Computed values

ScSbSeTe2, sheet
functional: PBEsol
remark: doubtful
ionization potential (IP): 4.31 eV

ordered Mg0.5Zn0.5O (space group P3m1), (11-20) surface plane, 9.8 Å thick film
functional: LDA
ionization potential (IP): 6.02 eV

GeSi5 (space group I-4m2), (100) surface plane, 3.9 Å thick hydrogen-passivated film
functional: PBE
ionization potential (IP): 5.08 eV

CdGeN2 (space group P3m1), (11-20) surface, 9.8 Å film
functional: PBEsol
ionization potential (IP): 5.02 eV

InSc2YN4 (space group C2/m), (010) surface plane, 6.6 Å thick film
functional: PBEsol
ionization potential (IP): 3.96 eV

YNbO4 (yttrium niobate) (space group P2/c), (001) surface plane, 5.3 Å thick film
functional: HSE06@PBE
ionization potential (IP): 8.48 eV

C (carbon) (space group R-3), (10-11) surface plane, 7.1 Å thick hydrogen-passivated film
functional: HSE06@PBE
ionization potential (IP): 4.80 eV

In2AlSb3 (space group P3m1), (11-20) surface, 6.8 Å film
functional: PBEsol
ionization potential (IP): 4.73 eV

tetragonal lanthanum oxychloride, (100) surface plane, 4.1 Å thick film
functional: WC
ionization potential (IP): 7.00 eV

Si2N2O (disilicon dinitride oxide) (space group Cmc21), (110) surface plane, 9.4 Å thick film
functional: PBE+D2
ionization potential (IP): 6.67 eV

ordered InSe0.5S0.5 (space group R3m), sheet, 2 layers thick
functional: BLYP+D3(BJ)
remark: doubtful
ionization potential (IP): 5.74 eV

AlBN2 (space group R3m), (11-20) surface plane, 11.4 Å thick film
functional: r²SCAN
remark: doubtful: the cells may differ in a second way, such as a distortion that only some of them made, so their differences needn't come from the stated change
ionization potential (IP): 5.32 eV

ordered Ge0.5Si0.5O2 (space group P21), (001) surface plane, 14.3 Å thick film
functional: PBE+D3
ionization potential (IP): 8.17 eV

ordered SnS1.5Se0.5, neutral V_Se in a sheet, cell size N_atoms = 36
functional: r²SCAN
ionization potential (IP): 6.04 eV

ordered Si0.5Sn0.5 (space group F-43m), (110) surface plane, 8.6 Å thick hydrogen-passivated film
functional: LDA
ionization potential (IP): 4.56 eV

Al5PAs4 (space group R3m), (11-20) surface, 8.0 Å film
functional: PBE+D3
ionization potential (IP): 5.35 eV